Simulation summary

DFT (r2SCAN) gives Sr<sub>7</sub>Bi<sub>2</sub>Sn<sub>23</sub>O<sub>32</sub> (space group P1) a shear modulus of 19 GPa and a Young's modulus of 47 GPa. DFT (r2SCAN) gives Hf8Si8PSe3S4 (space group P4mm) a shear modulus of 93 GPa and a Young's modulus of 226 GPa.